r2SCAN+SOC gives K₃Ga₃As₄ in Pnna a spin splitting ΔEVB of 0.00 meV, a k-linear spin-splitting coefficient of the valence band of 0.00 eV Å, a conduction-electron spin splitting of 0.00 meV and a spin-splitting parameter α of the conduction band of 0.00 eV Å.
r2SCAN+SOC predicts that C₁₉H₃₀I₂N₅Rh in P1 has a spin splitting ΔEVB of 16 meV, a k-linear spin-splitting coefficient of the valence band of 0.11 eV Å, a conduction-electron spin splitting of 13 meV and a spin-splitting parameter α of the conduction band of 0.06 eV Å.
r2SCAN+SOC gives C12H10Cd2N16 in P-1 a spin splitting ΔEVB of 0.00 meV, a k-linear spin-splitting coefficient of the valence band of 0.00 eV Å, a conduction-electron spin splitting of 0.00 meV and a spin-splitting parameter α of the conduction band of 0.00 eV Å.
r2SCAN+SOC gives Mg₂SiO₄ in Cmc2₁ a spin splitting ΔEVB of 0.00 meV and a conduction-electron spin splitting of 0.00 meV.
r2SCAN+SOC gives OsBe3 in I4/mmm a spin splitting ΔEVB of 0.00 meV, a k-linear spin-splitting coefficient of the valence band of 0.00 eV Å, a conduction-electron spin splitting of 0.00 meV and a spin-splitting parameter α of the conduction band of 0.00 eV Å.
r2SCAN+SOC predicts that RbNaLiAs in R3m has a spin splitting ΔEVB of 0.00 meV and a conduction-electron spin splitting of 0.00 meV.
r2SCAN+SOC gives (NF₄)(BF₄) in Pbcm a spin splitting ΔEVB of 0.00 meV, a k-linear spin-splitting coefficient of the valence band of 0.00 eV Å, a conduction-electron spin splitting of 0.00 meV and a spin-splitting parameter α of the conduction band of 0.00 eV Å.
r2SCAN+SOC gives Ra₃SrZn₂W₂O₁₂ in R3m a spin splitting ΔEVB of 0.00 meV and a conduction-electron spin splitting of 0.00 meV.
r2SCAN+SOC gives Cs₅AtBr₄ in Immm a spin splitting ΔEVB of 0.00 meV, a k-linear spin-splitting coefficient of the valence band of 0.00 eV Å, a conduction-electron spin splitting of 0.00 meV and a spin-splitting parameter α of the conduction band of 0.00 eV Å.
r2SCAN+SOC gives SnGe₂Se₃ in P2₁/m a spin splitting ΔEVB of 0.00 meV, a k-linear spin-splitting coefficient of the valence band of 0.00 eV Å, a conduction-electron spin splitting of 0.00 meV and a spin-splitting parameter α of the conduction band of 0.00 eV Å.
r2SCAN+SOC gives KCuO₂ in Cmcm a spin splitting ΔEVB of 0.00 meV, a k-linear spin-splitting coefficient of the valence band of 0.00 eV Å, a conduction-electron spin splitting of 0.00 meV and a spin-splitting parameter α of the conduction band of 0.00 eV Å.
r2SCAN+SOC predicts that Al₂SbSe₄ in P4/nnc has a spin splitting ΔEVB of 0.00 meV, a k-linear spin-splitting coefficient of the valence band of 0.00 eV Å, a conduction-electron spin splitting of 0.00 meV and a spin-splitting parameter α of the conduction band of 0.00 eV Å.
r2SCAN+SOC predicts that Ba5Bi4 in Cmce has a spin splitting ΔEVB of 0.00 meV, a k-linear spin-splitting coefficient of the valence band of 0.00 eV Å, a conduction-electron spin splitting of 0.00 meV and a spin-splitting parameter α of the conduction band of 0.00 eV Å.
r2SCAN+SOC gives NaLiPo in P4/nmm a spin splitting ΔEVB of 0.00 meV, a k-linear spin-splitting coefficient of the valence band of 0.00 eV Å, a conduction-electron spin splitting of 0.00 meV and a spin-splitting parameter α of the conduction band of 0.00 eV Å.
r2SCAN+SOC predicts that LiSbAt4 in C2/m has a spin splitting ΔEVB of 0.00 meV, a k-linear spin-splitting coefficient of the valence band of 0.00 eV Å, a conduction-electron spin splitting of 0.00 meV and a spin-splitting parameter α of the conduction band of 0.00 eV Å.
r2SCAN+SOC gives PbCd₆O₈ in Fm3̄m a spin splitting ΔEVB of 0.00 meV, a k-linear spin-splitting coefficient of the valence band of 0.00 eV Å, a conduction-electron spin splitting of 0.00 meV and a spin-splitting parameter α of the conduction band of 0.00 eV Å.
r2SCAN+SOC gives LiHgInF₆ in P4₂nm a spin splitting ΔEVB of 0.00 meV and a conduction-electron spin splitting of 0.00 meV.
r2SCAN+SOC predicts that Y₃AsS₆ in Cmc2₁ has a spin splitting ΔEVB of 0.00 meV and a conduction-electron spin splitting of 72 meV.
r2SCAN+SOC gives Rb₂K₃AgP₂ in P6₃/mmc a spin splitting ΔEVB of 0.00 meV, a k-linear spin-splitting coefficient of the valence band of 0.00 eV Å, a conduction-electron spin splitting of 0.00 meV and a spin-splitting parameter α of the conduction band of 0.00 eV Å.
r2SCAN+SOC predicts that Li₃Rh₂IrO₆ in C2/m has a spin splitting ΔEVB of 0.00 meV, a k-linear spin-splitting coefficient of the valence band of 0.00 eV Å, a conduction-electron spin splitting of 0.00 meV and a spin-splitting parameter α of the conduction band of 0.00 eV Å.
r2SCAN+SOC predicts that C₁₅H₁₂N₂O₂S in P2₁ has a spin splitting ΔEVB of 0.00 meV and a conduction-electron spin splitting of 0.00 meV.
r2SCAN+SOC gives santite (KB₅O₆(OH)₄·2H₂O) a spin splitting ΔEVB of 0.00 meV and a conduction-electron spin splitting of 0.00 meV.
r2SCAN+SOC gives NaOH·4H₂O in C2 a spin splitting ΔEVB of 0.00 meV and a conduction-electron spin splitting of 0.00 meV.
r2SCAN+SOC gives InP₃O₉ in Cc a spin splitting ΔEVB of 0.00 meV and a conduction-electron spin splitting of 0.00 meV.
r2SCAN+SOC predicts that RbGa(SeO₄)₂ in C2/m has a spin splitting ΔEVB of 0.00 meV, a k-linear spin-splitting coefficient of the valence band of 0.00 eV Å, a conduction-electron spin splitting of 0.00 meV and a spin-splitting parameter α of the conduction band of 0.00 eV Å.
r2SCAN+SOC predicts that C₁₈H₂₄K₂O₈S₂ in P1̄ has a spin splitting ΔEVB of 0.00 meV, a k-linear spin-splitting coefficient of the valence band of 0.00 eV Å, a conduction-electron spin splitting of 0.00 meV and a spin-splitting parameter α of the conduction band of 0.00 eV Å.
r2SCAN+SOC predicts that Ag₂TeS₃ in Cc has a spin splitting ΔEVB of 12 meV, a k-linear spin-splitting coefficient of the valence band of 0.13 eV Å, a conduction-electron spin splitting of 30 meV and a spin-splitting parameter α of the conduction band of 0.30 eV Å.
r2SCAN+SOC gives LuSCl in Pmmn a spin splitting ΔEVB of 0.00 meV, a k-linear spin-splitting coefficient of the valence band of 0.00 eV Å, a conduction-electron spin splitting of 0.00 meV and a spin-splitting parameter α of the conduction band of 0.00 eV Å.
r2SCAN+SOC gives AuPa(PO₄)₂ in C2/m a spin splitting ΔEVB of 0.00 meV, a k-linear spin-splitting coefficient of the valence band of 0.00 eV Å, a conduction-electron spin splitting of 0.00 meV and a spin-splitting parameter α of the conduction band of 0.00 eV Å.
r2SCAN+SOC predicts that Ag₂SiS₃ in P2₁/c has a spin splitting ΔEVB of 0.00 meV, a k-linear spin-splitting coefficient of the valence band of 0.00 eV Å, a conduction-electron spin splitting of 0.00 meV and a spin-splitting parameter α of the conduction band of 0.00 eV Å.
r2SCAN+SOC gives C₅H₇Br₂ClN₂O in P2₁/c a spin splitting ΔEVB of 0.00 meV, a k-linear spin-splitting coefficient of the valence band of 0.00 eV Å, a conduction-electron spin splitting of 0.00 meV and a spin-splitting parameter α of the conduction band of 0.00 eV Å.
r2SCAN+SOC gives Rb₃LiZn₂F₈ in P3̄m1 a spin splitting ΔEVB of 0.00 meV, a k-linear spin-splitting coefficient of the valence band of 0.00 eV Å, a conduction-electron spin splitting of 0.00 meV and a spin-splitting parameter α of the conduction band of 0.00 eV Å.